DFT results

At the r2SCAN+rVV10 level, a (110) superlattice of rutile TiO2 and SnO2 (1 and 1 cation planes in turn, stress-free, space group Pm) (remark: not checked against measurements) shows an average length of the bonds to titanium of 1.953 angstrom, a minimum first-shell bond length R_min of Ti of 1.834 angstrom, an effective coordination number (ECoN) of Ti of 5.4, a Δr_max(Ti) from the ideal site of 0.21 angstrom, an average length of the bonds to tin of 2.038 angstrom and a minimum first-shell bond length R_min of Sn of 2.023 angstrom. At the r2SCAN+rVV10 level, anatase TiO₂ co-doped with 1 La on Ti and 1 F on O sites per 16 formula units (lowest arrangement found, stress-free, space group Pm) (remark: not checked against measurements) shows an average length of the bonds to titanium of 1.937 angstrom, an effective coordination number (ECoN) of Ti of 5.7, an average length of the bonds to lanthanum of 2.342 angstrom and an effective coordination number (ECoN) of La of 5.9. According to r2SCAN+rVV10, a rutile cell of 8 TiO₂ formula units with substitution of 2 Sb for Ti and 2 N for O (lowest arrangement found, stress-free, space group Imm2) (remark: not checked against measurements) has an average length of the bonds to titanium of 1.963 angstrom, a minimum first-shell bond length R_min of Ti of 1.877 angstrom, an effective coordination number (ECoN) of Ti of 5.8, a Δr_max(Ti) from the ideal site of 0.13 angstrom, an average length of the bonds to antimony of 2.014 angstrom and a minimum first-shell bond length R_min of Sb of 1.973 angstrom. According to r2SCAN+rVV10, a perovskite-type SrTiO₃/BaZrO₃ superlattice with (110) interfaces (1 and 1 cation planes in turn, stress-free, space group Fmm2) (remark: not checked against measurements) has an average length of the bonds to titanium of 1.930 angstrom, a minimum first-shell bond length R_min of Ti of 1.805 angstrom, an effective coordination number (ECoN) of Ti of 5.1, a Δr_max(Ti) from the ideal site of 0.22 angstrom and a Δr_max(O) from the ideal site of 0.22 angstrom.